Computed values

With DFT (PBEsol), we obtain for TaAl2 (P6222) (at 4 GPa) a change in volume of -2.770 %.
Calculations on Ti₂HgN₂ (P4mm) (P = 10 GPa) with DFT (PBEsol) yield a change in volume of -8.472 %.